Calculated properties

Calculations on a neutral In vacancy (site 3 of 3) in In5Ga2P7 (space group Cm) (28-atom cell) with PBE+D3(BJ) (remark: doubtful: the moment doesn't fit the electron count, so bands are partly filled on this k-mesh) yield a total magnetic moment per cell of 0.662 Bohr magnetons and a maximum atom-resolved spin moment of 0.219 Bohr magnetons.
Calculations on a neutral Ge vacancy (site 5 of 6) in SnSi5Ge6 (space group P3m1) (48-atom cell) with r2SCAN (remark: doubtful: the moment doesn't fit the electron count, so bands are partly filled on this k-mesh) yield a total magnetic moment per cell of 1.556 Bohr magnetons and a maximum atom-resolved spin moment of 0.202 Bohr magnetons.
With r2SCAN, we obtain for the neutral point defect V_Ge (site 3 of 3) in Ge₃Si₃N₈ (space group Pm) (28-atom cell) a total magnetic moment per cell of 4 Bohr magnetons and a maximum atom-resolved spin moment of 0.647 Bohr magnetons.
Calculations on the point defect As_Se (site 1 of 3) in In₄Se₃S (space group P3m1) (1 in 12) with r2SCAN+D3(BJ) (remark: doubtful: the moment doesn't fit the electron count, so bands are partly filled on this k-mesh) yield a total magnetic moment per cell of 0.556 Bohr magnetons and a maximum atom-resolved spin moment of 0.073 Bohr magnetons.
Calculations on the point defect Bi_Zr (site 1 of 2) in HfZr₃O₈ (space group I4̄2m) (16.7% Bi) with RPBE yield a total magnetic moment per cell of 1 Bohr magnetons and a maximum atom-resolved spin moment of 0.134 Bohr magnetons.
With PBEsol, we obtain for the point defect Hf_Bi in Li₂NbBiO₆ (space group R3) (1 in 4) a total magnetic moment per cell of 0.999 Bohr magnetons and a maximum atom-resolved spin moment of 0.111 Bohr magnetons.
Calculations on the neutral point defect V_C (site 2 of 3) in SnSi₅C₆ (space group P31m) (36-atom cell) with PBE (remark: doubtful: the moment doesn't fit the electron count, so bands are partly filled on this k-mesh) yield a total magnetic moment per cell of 0.528 Bohr magnetons and a maximum atom-resolved spin moment of 0.101 Bohr magnetons.
Calculations on the point defect Cl_O in YAgO₂ (space group P6₃/mmc) (1 in 16) with vdW-DF-C09 (remark: doubtful: the moment doesn't fit the electron count, so bands are partly filled on this k-mesh) yield a total magnetic moment per cell of 0.889 Bohr magnetons and a maximum atom-resolved spin moment of 0.191 Bohr magnetons.